At the r²SCAN level, a Ga atom (with a share of the trapped electrons; neighbours O at 1.90, 1.91, 1.97 and 2.34 Å; nearest metal Ga at 2.65 Å; 1.53 Å from the defect) at an O vacancy (charge 0; the missing O was bonded to 3 Ga; nearest metals Ga at 1.5 Å, Ga at 1.6 Å, Ga at 2.2 Å, Ga at 3.1 Å and Zn at 3.5 Å) in amorphous gallium-zinc oxide (5:1 Ga:Zn) (remark: not checked against measurements; a learned potential made the glass; with the core hole its sign may differ) shows an initial-state Ga 1s core-level binding energy shift relative to the Ga average in the defect-free film of 0.17 eV and a defect-induced initial-state shift in the Ga 1s binding energy of the same atom of 0.12 eV.
According to r²SCAN, a Ga atom (bonded to 5 O; 3.47 Å from the defect) at an O vacancy (charge +2; the missing O was bonded to 2 In and 1 Ga; nearest metals Ga at 2.6 Å, In at 2.6 Å, In at 2.8 Å, In at 3.2 Å and In at 3.4 Å) in amorphous indium-gallium oxide (2:1 In:Ga) (remark: not checked against measurements; a learned potential made the glass; includes a lasting rearrangement of the glass; without the cell's charged background, about 0.2 eV higher per unit of positive charge; with the core hole its sign may differ) has an initial-state Ga 1s core-level binding energy shift relative to the Ga average in the defect-free film of 0.03 eV and a defect-induced initial-state shift in the Ga 1s binding energy of the same atom of 0.09 eV.
At the r²SCAN level, a Ga atom (bonded to 5 O; 2.48 Å from the defect) at interstitial H (charge -1; as a hydroxyl; nearest metals Ga at 2.5 Å, Ga at 2.5 Å, Ga at 2.7 Å, Ga at 2.9 Å and Ga at 3.1 Å) in amorphous Ga2O3 (remark: not checked against measurements; a learned potential made the glass; metals trap two of the electrons; without the cell's charged background, about 0.2 eV higher per unit of positive charge; with the core hole its sign may differ) shows an initial-state Ga 1s core-level binding energy shift relative to the Ga average in the defect-free film of 0.04 eV and a defect-induced initial-state shift in the Ga 1s binding energy of the same atom of 0.39 eV.
According to r²SCAN, a Ga atom (bonded to 4 O; 2.99 Å from the defect) at interstitial H (charge -1; as H on metal; nearest metals Zn at 1.6 Å, Zn at 1.6 Å, Ga at 2.7 Å, Ga at 3.0 Å and Ga at 3.4 Å) in amorphous gallium-zinc oxide (1:1 Ga:Zn) (remark: not checked against measurements; a learned potential made the glass; usually not the lowest form at this charge; includes a lasting rearrangement of the glass; without the cell's charged background, about 0.2 eV higher per unit of positive charge; with the core hole its sign may differ) has an initial-state Ga 1s core-level binding energy shift relative to the Ga average in the defect-free film of 0.10 eV and a defect-induced initial-state shift in the Ga 1s binding energy of the same atom of 0.11 eV.
According to r²SCAN, a Ga atom (bonded to 5 O; 3.60 Å from the defect) at an O vacancy (charge 0; the missing O was bonded to 3 Ga; nearest metals Ga at 1.5 Å, Ga at 1.9 Å, Ga at 2.2 Å, Ga at 3.1 Å and Zn at 3.4 Å) in amorphous gallium-zinc oxide (2:1 Ga:Zn) (remark: not checked against measurements; a learned potential made the glass; includes a lasting rearrangement of the glass; with the core hole its sign may differ) has an initial-state Ga 1s core-level binding energy shift relative to the Ga average in the defect-free film of 0.03 eV and a defect-induced initial-state shift in the Ga 1s binding energy of the same atom of -0.16 eV.
According to r²SCAN, a Ga atom (neighbours O at 1.86, 1.92, 1.93 and 2.15 Å; H at 1.54 Å; nearest metal Ga at 3.04 Å; 1.54 Å from the defect) at interstitial H (charge -1; as H on metal; nearest metals Ga at 1.5 Å, Ga at 2.3 Å, Ga at 2.9 Å, Ga at 3.3 Å and In at 3.4 Å) in amorphous indium-gallium oxide (1:5 In:Ga) (remark: not checked against measurements; a learned potential made the glass; usually not the lowest form at this charge; without the cell's charged background, about 0.2 eV higher per unit of positive charge; with the core hole its sign may differ) has an initial-state Ga 1s core-level binding energy shift relative to the Ga average in the defect-free film of -0.37 eV and a defect-induced initial-state shift in the Ga 1s binding energy of the same atom of -0.51 eV.